Calculations on Zr5O2N4 (C2/m) with DFT (r2SCAN) yield a shear modulus of 126 GPa and a Young's modulus of 314 GPa.